{"formula": "polar orthorhombic (Pca21) HfO2 with Sn on 6.25% of the cation sites", "case": "Hf30Sn2O64 SQS (one configuration), (001) film, in-plane strain +2% biaxial, single domain, long axis labelled 1, polarization axis labelled 3 with its sense taken from the fluorite parent", "xc": "LDA", "remark": "not checked against measurements", "piezoelectric strain coefficient d33,f of a clamped thin film, normal to the film plane [pm/V]": -6.54}
{"formula": "polar orthorhombic (Pca21) HfO2 with Al on 6.25% of the cation sites and Nb on 6.25% of the cation sites", "case": "(001) film at 0% biaxial strain, one quasi-random Hf28Al2Nb2O64 cell, single domain, axis 1 the long one and 3 along the polarization as counted from fluorite", "xc": "r²SCAN+rVV10", "remark": "not checked against measurements", "piezoelectric strain coefficient d33,f of a clamped thin film, normal to the film plane [pm/V]": -3.77}
{"formula": "wurtzite GaN with 8.33% Sc on the cation sublattice", "case": "(0001) film, -3% biaxial strain, one Ga44Sc4N48 SQS, single-domain", "xc": "r²SCAN+rVV10", "remark": "this method missed its lab check", "piezoelectric strain coefficient d33,f of a clamped thin film, normal to the film plane [pm/V]": 1.20}
{"formula": "wurtzite AlN", "case": "(0001) film at -1% biaxial strain, single domain", "xc": "LDA", "remark": "not checked against measurements", "piezoelectric strain coefficient d33,f of a clamped thin film, normal to the film plane [pm/V]": 3.65}
{"formula": "wurtzite GaN with 16.7% Sc on the cation sublattice", "case": "(0001) film, 0% biaxial strain, one Ga40Sc8N48 SQS, single-domain", "xc": "r²SCAN+rVV10", "remark": "this method missed its lab check", "piezoelectric strain coefficient d33,f of a clamped thin film, normal to the film plane [pm/V]": 3.89}
{"formula": "polar orthorhombic (Pca21) Hf0.5Zr0.5O2 with Y on 12.5% of the cation sites and compensating vacancies on 3.12% of the O sites", "case": "Hf14Zr14Y4O62 SQS (one configuration), (001) film, in-plane strain -2% biaxial, single domain, long axis labelled 1, polarization axis labelled 3 with its sense taken from the fluorite parent", "xc": "r2SCAN", "remark": "not checked against measurements", "piezoelectric strain coefficient d33,f of a clamped thin film, normal to the film plane [pm/V]": -0.13}
{"formula": "polar orthorhombic (Pca21) HfO2 with Ba on 3.12% of the cation sites and compensating vacancies on 1.56% of the O sites", "case": "Hf31BaO63 SQS (one configuration), (001) film, in-plane strain +1% biaxial, single domain, long axis labelled 1, polarization axis labelled 3 with its sense taken from the fluorite parent", "xc": "r2SCAN", "remark": "not checked against measurements", "piezoelectric strain coefficient d33,f of a clamped thin film, normal to the film plane [pm/V]": -4.56}
{"formula": "polar orthorhombic (Pca21) ZrO2 with Ba on 3.12% of the cation sites and compensating vacancies on 1.56% of the O sites", "case": "(111) film at +2% biaxial strain, one quasi-random Zr31BaO63 cell, single domain, axis 1 the long one and 3 along the polarization as counted from fluorite", "xc": "PBEsol", "remark": "not checked against measurements", "piezoelectric strain coefficient d33,f of a clamped thin film, normal to the film plane [pm/V]": -1.30}
{"formula": "wurtzite AlN alloyed with Li and Ta at 16.7% and 16.7% of the cation sites, respectively", "case": "zero external stress, random alloy modelled by one Al32Li8Ta8N48 SQS, no domain walls", "xc": "r²SCAN+rVV10", "remark": "this method missed its lab check; functionals disagree widely", "clamped-film piezoelectric coefficient d33,f along c [pm/V]": 20.42}
{"formula": "polar orthorhombic (Pca21) HfO2 with Ca on 3.12% of the cation sites and compensating vacancies on 1.56% of the O sites", "case": "Hf31CaO63 SQS (one configuration), (111) film, in-plane strain +1% biaxial, single domain, long axis labelled 1, polarization axis labelled 3 with its sense taken from the fluorite parent", "xc": "LDA", "remark": "not checked against measurements", "piezoelectric strain coefficient d33,f of a clamped thin film, normal to the film plane [pm/V]": -0.81}
{"formula": "Al0.75Sc0.25N (wurtzite), Zr content 6.25% of cation sites, compensating cation vacancies 2.08% of cation sites", "case": "(0001) film, -3% biaxial strain, one Al32Sc12Zr3N48 SQS, single-domain", "xc": "r²SCAN+rVV10", "remark": "this method missed its lab check", "piezoelectric strain coefficient d33,f of a clamped thin film, normal to the film plane [pm/V]": 6.94}
{"formula": "polar orthorhombic (Pca21) Hf0.5Zr0.5O2 with Sc on 6.25% of the cation sites and compensating vacancies on 1.56% of the O sites", "case": "Hf15Zr15Sc2O63 SQS (one configuration), (111) film, in-plane strain +1% biaxial, single domain, long axis labelled 1, polarization axis labelled 3 with its sense taken from the fluorite parent", "xc": "r2SCAN", "remark": "not checked against measurements", "piezoelectric strain coefficient d33,f of a clamped thin film, normal to the film plane [pm/V]": -0.98}
{"formula": "polar orthorhombic (Pca21) HfO2 with Gd on 12.5% of the cation sites and compensating vacancies on 3.12% of the O sites", "case": "Hf28Gd4O62 SQS (one configuration), (001) film, in-plane strain 0% biaxial, single domain, long axis labelled 1, polarization axis labelled 3 with its sense taken from the fluorite parent", "xc": "r2SCAN", "remark": "not checked against measurements", "piezoelectric strain coefficient d33,f of a clamped thin film, normal to the film plane [pm/V]": -2.15}
{"formula": "wurtzite ZnO with Ca on 8.33% of the cation sites", "case": "(0001) film at +2% biaxial strain, one quasi-random Zn44Ca4O48 cell, single domain", "xc": "r2SCAN", "remark": "the same calculation in r2SCAN+rVV10 missed its lab check", "piezoelectric strain coefficient d33,f of a clamped thin film, normal to the film plane [pm/V]": 11.64}
{"formula": "polar orthorhombic (Pca21) ZrO2 with La on 6.25% of the cation sites and compensating vacancies on 1.56% of the O sites", "case": "Zr30La2O63 SQS (one configuration), (001) film, in-plane strain 0% biaxial, single domain, long axis labelled 1, polarization axis labelled 3 with its sense taken from the fluorite parent", "xc": "LDA", "remark": "not checked against measurements", "piezoelectric strain coefficient d33,f of a clamped thin film, normal to the film plane [pm/V]": -5.29}
{"formula": "polar orthorhombic (Pca21) Hf0.5Zr0.5O2 with La on 6.25% of the cation sites and compensating vacancies on 1.56% of the O sites", "case": "Hf15Zr15La2O63 SQS (one configuration), (001) film, in-plane strain +1% biaxial, single domain, long axis labelled 1, polarization axis labelled 3 with its sense taken from the fluorite parent", "xc": "r²SCAN+rVV10", "remark": "not checked against measurements", "piezoelectric strain coefficient d33,f of a clamped thin film, normal to the film plane [pm/V]": -5.33}
{"formula": "wurtzite Al0.67Sc0.33N alloyed with Zn and Ti at 8.33% and 8.33% of the cation sites, respectively", "case": "zero external stress, random alloy modelled by one Al24Sc16Ti4Zn4N48 SQS, no domain walls", "xc": "r²SCAN+rVV10", "remark": "this method missed its lab check; functionals disagree widely", "clamped-film piezoelectric coefficient d33,f along c [pm/V]": 18.28}
{"formula": "wurtzite Al0.67Sc0.33N with Be on 8.33% of the cation sites and O on 8.33% of the anion sites", "case": "zero external stress, random alloy modelled by one Al28Sc16Be4N44O4 SQS, no domain walls", "xc": "r2SCAN", "remark": "the same calculation in r2SCAN+rVV10 missed its lab check; functionals disagree widely", "clamped-film piezoelectric coefficient d33,f along c [pm/V]": 12.17}
{"formula": "oxygen-doped wurtzite Al0.75Sc0.25N (6.25% of the anion sites) with 2.08% compensating cation vacancies", "case": "(0001) film, -3% biaxial strain, one Al35Sc12N45O3 SQS, single-domain", "xc": "r²SCAN+rVV10", "remark": "this method missed its lab check", "piezoelectric strain coefficient d33,f of a clamped thin film, normal to the film plane [pm/V]": 4.10}
{"formula": "polar orthorhombic (Pca21) ZrO2 with Zn on 3.12% of the cation sites and compensating vacancies on 1.56% of the O sites", "case": "Zr31ZnO63 SQS (one configuration), (111) film, in-plane strain 0% biaxial, single domain, long axis labelled 1, polarization axis labelled 3 with its sense taken from the fluorite parent", "xc": "LDA", "remark": "not checked against measurements", "piezoelectric strain coefficient d33,f of a clamped thin film, normal to the film plane [pm/V]": -1.63}
{"formula": "HfO2 (Pca2₁)", "case": "(101)-oriented film, ε = -1% (biaxial), monodomain, x1 along the long cell axis, x3 along P referenced to fluorite", "xc": "r2SCAN", "remark": "not checked against measurements", "piezoelectric strain coefficient d33,f of a clamped thin film, normal to the film plane [pm/V]": -4.50}
{"formula": "polar orthorhombic (Pca21) Hf0.5Zr0.5O2 with Gd on 6.25% of the cation sites and compensating vacancies on 1.56% of the O sites", "case": "Hf15Zr15Gd2O63 SQS (one configuration), (001) film, in-plane strain -1% biaxial, single domain, long axis labelled 1, polarization axis labelled 3 with its sense taken from the fluorite parent", "xc": "r²SCAN+rVV10", "remark": "not checked against measurements", "piezoelectric strain coefficient d33,f of a clamped thin film, normal to the film plane [pm/V]": -3.36}
{"formula": "wurtzite AlN alloyed with Mg and Ti at 16.7% and 16.7% of the cation sites, respectively", "case": "(0001) film, +1% biaxial strain, one Al32Mg8Ti8N48 SQS, single-domain", "xc": "PBEsol", "remark": "the same calculation in r2SCAN+rVV10 missed its lab check", "piezoelectric strain coefficient d33,f of a clamped thin film, normal to the film plane [pm/V]": 11.53}
{"formula": "polar orthorhombic (Pca21) ZrO2 with Mg on 3.12% of the cation sites and compensating vacancies on 1.56% of the O sites", "case": "Zr31MgO63 SQS (one configuration), (001) film, in-plane strain +2% biaxial, single domain, long axis labelled 1, polarization axis labelled 3 with its sense taken from the fluorite parent", "xc": "r2SCAN", "remark": "not checked against measurements", "piezoelectric strain coefficient d33,f of a clamped thin film, normal to the film plane [pm/V]": -5.78}
{"formula": "polar orthorhombic (Pca21) ZrO2 with Y on 6.25% of the cation sites and compensating vacancies on 1.56% of the O sites", "case": "Zr30Y2O63 SQS (one configuration), (111) film, in-plane strain -1% biaxial, single domain, long axis labelled 1, polarization axis labelled 3 with its sense taken from the fluorite parent", "xc": "PBEsol", "remark": "not checked against measurements", "piezoelectric strain coefficient d33,f of a clamped thin film, normal to the film plane [pm/V]": -2.54}
{"formula": "polar orthorhombic (Pca21) Hf0.5Zr0.5O2 with Sc on 12.5% of the cation sites and compensating vacancies on 3.12% of the O sites", "case": "Hf14Zr14Sc4O62 SQS (one configuration), (111) film, in-plane strain -2% biaxial, single domain, long axis labelled 1, polarization axis labelled 3 with its sense taken from the fluorite parent", "xc": "LDA", "remark": "not checked against measurements; the polar phase is strongly distorted; functionals disagree widely", "piezoelectric strain coefficient d33,f of a clamped thin film, normal to the film plane [pm/V]": -5.69}
{"formula": "polar orthorhombic (Pca21) HfO2 with Be on 3.12% of the cation sites and compensating vacancies on 1.56% of the O sites", "case": "(111) film at +2% biaxial strain, one quasi-random Hf31BeO63 cell, single domain, axis 1 the long one and 3 along the polarization as counted from fluorite", "xc": "r2SCAN", "remark": "not checked against measurements", "piezoelectric strain coefficient d33,f of a clamped thin film, normal to the film plane [pm/V]": -0.19}
{"formula": "wurtzite GaN with 8.33% Gd on the cation sublattice", "case": "(0001) film, -2% biaxial strain, one Ga44Gd4N48 SQS, single-domain", "xc": "LDA", "remark": "the same calculation in r2SCAN+rVV10 missed its lab check", "piezoelectric strain coefficient d33,f of a clamped thin film, normal to the film plane [pm/V]": 1.96}
{"formula": "wurtzite AlN alloyed with Zn and Hf at 8.33% and 8.33% of the cation sites, respectively", "case": "(0001) film, +3% biaxial strain, one Al40Zn4Hf4N48 SQS, single-domain", "xc": "r²SCAN+rVV10", "remark": "this method missed its lab check", "piezoelectric strain coefficient d33,f of a clamped thin film, normal to the film plane [pm/V]": 10.58}
{"formula": "Zn0.67Mg0.33O (wurtzite), Sn content 2.08% of cation sites, compensating cation vacancies 2.08% of cation sites", "case": "zero external stress, random alloy modelled by one Zn30Mg16SnO48 SQS, no domain walls", "xc": "HSE06", "remark": "the same calculation in r2SCAN+rVV10 missed its lab check; linear only in small strains; functionals disagree widely", "clamped-film piezoelectric coefficient d33,f along c [pm/V]": 11.20}
{"formula": "polar orthorhombic (Pca21) ZrO2 with Ti on 6.25% of the cation sites", "case": "Zr30Ti2O64 SQS (one configuration), (111) film, in-plane strain 0% biaxial, single domain, long axis labelled 1, polarization axis labelled 3 with its sense taken from the fluorite parent", "xc": "LDA", "remark": "not checked against measurements", "piezoelectric strain coefficient d33,f of a clamped thin film, normal to the film plane [pm/V]": -1.33}
{"formula": "wurtzite GaN with 16.7% In on the cation sublattice", "case": "(0001) film, 0% biaxial strain, one Ga40In8N48 SQS, single-domain", "xc": "LDA", "remark": "the same calculation in r2SCAN+rVV10 missed its lab check", "piezoelectric strain coefficient d33,f of a clamped thin film, normal to the film plane [pm/V]": 2.45}